Simulation summary

Within r2SCAN+rVV10, Y2Br3 (C2/m) is found to have an electron mass (along b) of 0.96 m_e, an electron mass (along c) of 1.6 m_e and an electron mass (normal to the bc plane) of 32 m_e.

Within r2SCAN+rVV10, TlBr₂ (Pnna) is found to have an energy above hull of 1 meV/atom, a cohesive energy of 2.49 eV/atom, a density of 5.73 g/cm³ and a formation energy with spin-orbit coupling of -0.678 eV/atom.